Q: What does PBEsol give for Ge2SnN4 in No. 160?
A: The electron effective mass is 0.15 mₑ.

Q: What does PBEsol+U+D3(BJ) give for Li10CuAgO8 in C2/m?
A: The electron effective mass is 1.11 mₑ.